Calculated properties

TaFeSi (Pnma), (100)-oriented surface, 12.2 Å thick / LDA (remark: doubtful: the result may owe much to the strain of another method's geometry) / density of states within about 0.2 eV of the Fermi level: 0.807 states/eV per atom / spin polarisation near the Fermi level: -16.21 % / largest spin moment on one atom: 2.011 μB